LaCu0.25Pt0.75Ge2 in Cmcm, #63, randomly mixed alloy / r2SCAN / heat of formation: -0.92 eV/atom
Gd0.75Bi1.25Sn2O7 in Fd-3m, random alloy / r2SCAN (remark: The cell didn't keep the structure that is given, since the atoms of one kind of site moved 0.27 Å together, so its values are those of a distorted form) / heat of formation: -2.07 eV/atom
Ca0.75Y0.25Mn2Ge2 in I4/mmm, #139, randomly mixed alloy / r2SCAN / heat of formation: -0.53 eV/atom
GeSe1.792S0.208 in Fdd2, random alloy / r2SCAN+rVV10 / heat of formation: -0.30 eV/atom
Sr2SeCl2 in R-3m, #166 / r2SCAN+rVV10 / heat of formation: -2.65 eV/atom
Fe1.5Rh0.5MnAl in I4mm, random alloy / r2SCAN / heat of formation: -0.24 eV/atom
V3Ge0.5Al0.5 in Pm-3n, #223, randomly mixed alloy / r2SCAN / heat of formation: -0.28 eV/atom
La3MoO6 in R-3 / r2SCAN+U / heat of formation: -3.32 eV/atom
low-temperature orthorhombic La2NiO4 / r2SCAN+U / heat of formation: -3.04 eV/atom
Mg2GeS4 in Pnma, #62 / r2SCAN / heat of formation: -1.17 eV/atom
YCu6O8 in Fm-3m, #225 / r2SCAN / heat of formation: -1.25 eV/atom
Ti1.5Zr0.5InN in P63/mmc, random alloy / r2SCAN / heat of formation: -1.19 eV/atom
Mn2RhS6 in C2/m, #12 / r2SCAN+rVV10 / heat of formation: -0.66 eV/atom
GaTeS (11.4% S) in P6_3/mmc, #194, randomly mixed alloy / r2SCAN+rVV10 / heat of formation: -0.44 eV/atom
RhSbS in P213 / r2SCAN / heat of formation: -0.68 eV/atom
Ca3MnN3 in Cmcm, #63 / r2SCAN / heat of formation: -1.04 eV/atom